First-principles data

tetragonal yttrium dicarbide (J ⟂ [010] within the (101) surface plane, single crystal, Fuchs-Sondheimer-type diffuse surfaces with p = 0) was studied in r2SCAN + a Boltzmann size-effect model (remark: not checked against measurements; its bulk resistivity comes from a calculation that missed its lab check), where its 295 K resistivity of a square nanowire, 5 nm × 5 nm cross-section equals 28.9 μΩ cm, its 295 K resistivity of a square nanowire, 10 nm × 10 nm cross-section equals 20.3 μΩ cm and its 295 K resistivity of a square nanowire, 20 nm × 20 nm cross-section equals 16.0 μΩ cm.
L10 TiGa (J ⟂ [001] within the (110) surface plane, single crystal, Fuchs-Sondheimer-type diffuse surfaces with p = 0) was studied in r2SCAN + a Boltzmann size-effect model (remark: not checked against measurements; its bulk resistivity comes from a calculation that missed its lab check), where its 295 K resistivity of a square nanowire, 5 nm × 5 nm cross-section equals 31.6 μΩ cm, its 295 K resistivity of a square nanowire, 10 nm × 10 nm cross-section equals 21.2 μΩ cm and its 295 K resistivity of a square nanowire, 20 nm × 20 nm cross-section equals 16.2 μΩ cm.
Within r2SCAN + a Boltzmann size-effect model, delta-Ni$_{3}$Sb ((101) surface on top, current in-plane and orthogonal to [010], single-crystal, purely diffuse surfaces, a the shorter of the a and b axes) (remark: not checked against measurements; its bulk resistivity comes from a calculation that missed its lab check) is found to have a 295 K resistivity of a square nanowire, 5 nm × 5 nm cross-section of 26.2 μΩ cm, a 295 K resistivity of a square nanowire, 10 nm × 10 nm cross-section of 18.0 μΩ cm and a 295 K resistivity of a square nanowire, 20 nm × 20 nm cross-section of 13.9 μΩ cm.
β-MgPd$_{3}$ (J ⟂ [10$\bar{1}$] within the (111) surface plane, single crystal, Fuchs-Sondheimer-type diffuse surfaces with p = 0) was studied in r2SCAN + a Boltzmann size-effect model (remark: not checked against measurements; its bulk resistivity comes from a calculation that missed its lab check), where its 295 K resistivity of a square nanowire, 5 nm × 5 nm cross-section equals 28.2 μΩ cm, its 295 K resistivity of a square nanowire, 10 nm × 10 nm cross-section equals 18.6 μΩ cm and its 295 K resistivity of a square nanowire, 20 nm × 20 nm cross-section equals 13.5 μΩ cm.
Within RPBE + a Boltzmann size-effect model, L12 MgAg$_{3}$ (single-crystalline, specularity parameter p = 0, average over crystal orientations) (remark: not checked against measurements; its bulk resistivity comes from a calculation that missed its lab check) is found to have a 295 K resistivity of a square nanowire, 5 nm × 5 nm cross-section of 21.0 μΩ cm, a 295 K resistivity of a square nanowire, 10 nm × 10 nm cross-section of 12.1 μΩ cm, a 295 K resistivity of a square nanowire, 20 nm × 20 nm cross-section of 7.63 μΩ cm and a 295 K resistivity of a square nanowire, 50 nm × 50 nm cross-section of 4.91 μΩ cm.
Al4Ca (space group I4/mmm) ((101) top surface, current in that plane and perpendicular to [010], single crystal with fully diffuse surfaces) was studied in r2SCAN + a Boltzmann size-effect model (remark: not checked against measurements; its bulk resistivity comes from a calculation that missed its lab check), where its 295 K resistivity of a square nanowire, 5 nm × 5 nm cross-section equals 132 μΩ cm, its 295 K resistivity of a square nanowire, 10 nm × 10 nm cross-section equals 87.5 μΩ cm and its 295 K resistivity of a square nanowire, 20 nm × 20 nm cross-section equals 64.9 μΩ cm.
D019 Al$_{3}$Y (single-crystalline, specularity parameter p = 0, average over crystal orientations) was studied in RPBE + a Boltzmann size-effect model (remark: not checked against measurements; its bulk resistivity comes from a calculation that missed its lab check), where its 295 K resistivity of a square nanowire, 5 nm × 5 nm cross-section equals 64.1 μΩ cm, its 295 K resistivity of a square nanowire, 10 nm × 10 nm cross-section equals 42.1 μΩ cm, its 295 K resistivity of a square nanowire, 20 nm × 20 nm cross-section equals 31.0 μΩ cm and its 295 K resistivity of a square nanowire, 50 nm × 50 nm cross-section equals 24.5 μΩ cm.
Ca$_{2}$MgPd$_{2}$ (space group Immm) (J ⟂ [1$\bar{1}$0] within the (111) surface plane, single crystal, Fuchs-Sondheimer-type diffuse surfaces with p = 0) was studied in r2SCAN + a Boltzmann size-effect model (remark: not checked against measurements; its bulk resistivity comes from a calculation that missed its lab check), where its 295 K resistivity of a square nanowire, 5 nm × 5 nm cross-section equals 39.8 μΩ cm, its 295 K resistivity of a square nanowire, 10 nm × 10 nm cross-section equals 23.9 μΩ cm and its 295 K resistivity of a square nanowire, 20 nm × 20 nm cross-section equals 15.9 μΩ cm.